DFT results

At the PBE+D3(BJ) level, AlAuCl4 [C2/m] shows an average volume per atom of 23.1 Å³ per atom.
According to GW (G₀W₀@PBEsol), sodium bismuthate (NaBiO3) [R3c] (initialized in the R3c phase) has a theoretical lowest direct bandgap of 1.241 eV.